DFT results

With LAK on r2SCAN geometries, we obtain for an O atom (bonded to 1 In, 1 Ga and 2 Zn; 3.21 Å from the defect) at interstitial H (charge -1; as a hydroxyl; nearest metals Zn at 2.6 Å, Zn at 2.7 Å, In at 2.7 Å, In at 2.9 Å and Zn at 3.4 Å) in amorphous InGaZnO4 (a-InGaZnO4) (remark: such values missed their lab check; a learned potential made the glass; it may ionize in a larger cell; metals trap two of the electrons, and in HSE06 such forms are almost never as stable as charge +1) a ¹⁷O quadrupolar coupling constant C_Q of 3.29 MHz.